Calculations on an O vacancy with added NH near the interface of amorphous HfO2 on amorphous InGa3Zn2O8 (a-InGa3Zn2O8 side of interface 1, d = 0.7 Å) with HISS (remark: one site in one model; a metastable level in HSE06; the passivant doesn't stay bonded at the defect; the same calculation in HSE06 missed its lab check) yield a Fermi level above the amorphous InGa3Zn2O8 VBM at which charge states +1 and 0 have equal formation energy of 2.08 eV.

With HSE06 hybrid DFT, we obtain for V_O defect in the interface region of a-Al2O3 on a-InGa3Zn2O8 (at a depth of 1.6 Å in amorphous InGa3Zn2O8 from interface 2, with 1 Ga and 2 Zn nearest neighbors) (remark: one site in one model; one charge is only metastable; includes a wider rearrangement of the stack; a lower structure may be missing; this method missed its lab check) a Fermi level above the amorphous InGa3Zn2O8 VBM at which charge states +2 and +1 have equal formation energy of 4.59 eV, a trap level (+2/+1) below EC of a-InGa3Zn2O8 of -1.73 eV, a Fermi level above the amorphous Al2O3 VBM at which charge states +2 and +1 have equal formation energy of 4.21 eV and a trap level (+2/+1) below EC of a-Al2O3 of 1.23 eV.